With r²SCAN + defect scattering theory, we obtain for a chromium–vacancy defect pair (Cr(i)–v(Co)) in CoSi2 [Fm-3m, No. 225] (in a hole beside the vacant site) (remark: not checked against measurements; it's magnetic in only some functionals) a residual resistivity in the dilute limit of 19.0 μΩ cm per at.%.

Calculations on one added atom of aluminum in AlCu3 [Pmmn, No. 59] (on the Cu sublattice, displacing the host Cu, axes chosen with a < b) with r²SCAN + defect scattering theory (remark: not checked against measurements; may not be converged with the cell's size; a host atom left its site as it relaxed; may depend on the cell's size; another form has nearly the same energy) yield a residual resistivity in the dilute limit (averaged over directions) of 8.69 μΩ cm per at.%, a residual resistivity in the dilute limit (along a) of 6.45 μΩ cm per at.%, a residual resistivity in the dilute limit (along b) of 11.2 μΩ cm per at.% and a residual resistivity in the dilute limit (along c) of 8.42 μΩ cm per at.%.

With r²SCAN + defect scattering theory, we obtain for interstitial O next to a vacancy of Ti in Al2Ti [Cmmm] (with the a axis shorter than b) (remark: not checked against measurements) a residual resistivity in the dilute limit (averaged over directions) of 57.1 μΩ cm per at.%, a residual resistivity in the dilute limit (along a) of 41.8 μΩ cm per at.%, a residual resistivity in the dilute limit (along b) of 57.8 μΩ cm per at.% and a residual resistivity in the dilute limit (along c) of 71.7 μΩ cm per at.%.

With r²SCAN + defect scattering theory, we obtain for a carbon–vacancy defect pair (C(i)–v(Au)) in Au [Fm-3m, No. 225] a residual resistivity in the dilute limit of 10.3 μΩ cm per at.%.

With RPBE + defect scattering theory, we obtain for a carbon–vacancy defect pair (C(i)–v(Ru)) in RuSi [Pm-3m, No. 221] (remark: not checked against measurements) a residual resistivity in the dilute limit of 25.3 μΩ cm per at.%.

With RPBE + defect scattering theory, we obtain for interstitial N next to a vacancy of Ta in Ta [Im-3m] a residual resistivity in the dilute limit of 8.84 μΩ cm per at.%.